Within r²SCAN+rVV10 on rev-vdW-DF2 geometries, an ordered monolayer of the sulfonic acid C8H18O3S (R-SO3H → RSO3* + H*, R = octyl, H* on a surface anion) on bare rutile TiO2(110) (remark: not checked against measurements; sensitive to the slab's thickness; a small difference, which magnifies errors; at one density or more, not every molecule is bonded to the surface; at one density or more, protons moved, so the layer isn't quite the equation's product) is found to have a reaction energy per added molecule (on going from 3.49 to 5.23 per nm², negative if favourable) of -1.4 eV.